r2SCAN+rVV10 predicts that a surface F atom (bonded to Al, and to Mg of the adsorbate; 0.2 Å above the adsorbate-free surface's top heavy atom; one of 2 alike) beside intact adsorbed MgCp2 on F-terminated amorphous Al₂O₃ (7.2 F nm⁻²) (coverage 0.90 × 10¹⁴ cm⁻²) (remark: one small patch, and a learned potential made the glass; the surface is metastable, as it has a lower form; partly dissociated, with a bond stretched by over 18%; a bond of the surface opens) has a d(F–Al) of 1.72 Å and a F–Mg bond length to the adsorbate of 1.97 Å.